orthorhombic nickel monosilicide in Pnma, no. 62, diffusion of interstitial O / r2SCAN+rVV10 on rescaled r2SCAN geometries (remark: not checked against measurements) / diffusion barrier along [010] without ZPE correction 0.51 eV / energy barrier for [010] diffusion with zero-point vibrational energy from r2SCAN 0.48 eV